TiSi, (100) thin film, around 7 angstroms thick, outermost titanium swapped out for hafnium
functional: PBE
mean distance to the closest neighbouring atom: 2.687 Å
thickness between the outermost atoms: 5.817 Å
d_NN between a substituted site and the rest of the film: 2.749 Å

orthorhombic AuGa (100) [Pnma, No. 62], t_film = 6.2 Å
functional: PBE
mean distance to the closest neighbouring atom: 2.644 Å
slab thickness d between the centres of the outermost atoms: 5.072 Å
shortest nearest-neighbor distance: 2.638 Å

orthorhombic PdAg2 (001) [Immm, No. 71], t_film = 4.3 Å
functional: PBE
mean distance to the closest neighbouring atom: 2.813 Å
slab thickness d between the centres of the outermost atoms: 2.795 Å
shortest nearest-neighbor distance: 2.794 Å

monoclinic GeSSe [P2/m, No. 10], two-dimensional crystal, layer count 5
functional: PBE+D3(BJ)
mean distance to the closest neighbouring atom: 2.473 Å

Sc3Sb2AsSe3Te6, sheet
functional: PBE
mean distance to the closest neighbouring atom: 2.837 Å
thickness between the outermost atoms: 6.841 Å
lattice constant a: 7.094 Å
avg. distance from Sb to its 6 NNs: 2.995 Å
avg. distance from As to its 6 NNs: 2.932 Å

triclinic Fe2SbAsS2 (001) [P-1, No. 2], t_film = 10.8 Å
functional: PBEsol
remark: doubtful
mean distance to the closest neighbouring atom: 2.227 Å
slab thickness d between the centres of the outermost atoms: 9.358 Å
shortest nearest-neighbor distance: 2.089 Å

hcp Co (0001) [P6_3/mmc, No. 194], t_film = 6.0 Å
functional: PBE
mean distance to the closest neighbouring atom: 2.449 Å
slab thickness d between the centres of the outermost atoms: 3.965 Å
shortest nearest-neighbor distance: 2.449 Å

KAuS [Cmcm], (100) surface, 15.7 Å film
functional: r2SCAN
mean distance to the closest neighbouring atom: 2.609 Å
slab thickness d between the centres of the outermost atoms: 12.74 Å
shortest nearest-neighbor distance: 2.318 Å

InSb3Te6 [Cm], sheet, 1 layer
functional: PBE+D3(BJ)
mean distance to the closest neighbouring atom: 2.979 Å
thickness between the outermost atoms: 7.352 Å
lattice constant a: 4.238 Å
lattice parameter b: 7.272 Å

orthorhombic NbW3 (010) [Cmmm, No. 65], t_film = 6.8 Å
functional: r2SCAN
mean distance to the closest neighbouring atom: 2.727 Å
slab thickness d between the centres of the outermost atoms: 4.655 Å
shortest nearest-neighbor distance: 2.697 Å

ZrGeSi [Fdd2], (010) surface, 6.8 Å film
functional: PBE
mean distance to the closest neighbouring atom: 2.637 Å
slab thickness d between the centres of the outermost atoms: 4.595 Å
shortest nearest-neighbor distance: 2.551 Å

trigonal PtZnSn2 (10-10) [P-3m1, No. 164], t_film = 15.2 Å
functional: PBE
mean distance to the closest neighbouring atom: 2.676 Å
slab thickness d between the centres of the outermost atoms: 13.54 Å
shortest nearest-neighbor distance: 2.599 Å

cubic MgLiBi (110) [F-43m, No. 216], t_film = 4.6 Å
functional: PBEsol
remark: doubtful: the cells may differ in a second way, such as a distortion that only some of them made, so their differences needn't come from the stated change
mean distance to the closest neighbouring atom: 2.827 Å
slab thickness d between the centres of the outermost atoms: 3.043 Å
shortest nearest-neighbor distance: 2.821 Å

β-Ga2O3 (100) [C2/m, No. 12], t_film = 17.9 Å
functional: r2SCAN
mean distance to the closest neighbouring atom: 1.868 Å
slab thickness d between the centres of the outermost atoms: 16.04 Å
shortest nearest-neighbor distance: 1.830 Å

trigonal Cu2GaAlO4 (10-10) [P-3m1, No. 164], t_film = 12.6 Å
functional: PBEsol
mean distance to the closest neighbouring atom: 1.865 Å
slab thickness d between the centres of the outermost atoms: 12.02 Å
shortest nearest-neighbor distance: 1.826 Å

monoclinic Sn2SeTe (100) [C2/m, No. 12], t_film = 21.3 Å
functional: PBEsol
mean distance to the closest neighbouring atom: 2.944 Å
slab thickness d between the centres of the outermost atoms: 20.36 Å
shortest nearest-neighbor distance: 2.791 Å